r²SCAN+rVV10 run on periodic bulk crystal of ScF3 [Pm-3m], etch reaction ScF3(s) + 2 NMe3(g) → ScF3(NMe3)2(g) finished: overall reaction energy per atom removed = 0.78 eV
rev-vdW-DF2//r²SCAN+rVV10 run on α-Al2O3(0001) slab with a fluorinated surface holding 10.2 F per nm², reaction Al* + 3 F* + 3 iPrOH(g) → Al vacancy + Al(OiPr)3(g) + 3 HF(g) at a top Al atom (originally bonded to 3 F and 3 O), on a reconstructed surface, cell area 1.37 nm² (remark: r2SCAN+rVV10 missed its lab check on which materials etch; the surface has many rebuilt forms, and lower ones may exist) finished: overall reaction energy per atom removed = 5.50 eV